Computed values

| Compound | Space group | Method | Mean distance from the Bi site to its 4 nearest neighbours [Å] |
|---|---|---|---|
| Ga5AlBi6 | Cm | DFT-PBE | 2.791 |
| BiAl3O6 | Pm | DFT-PBEsol | 2.207 |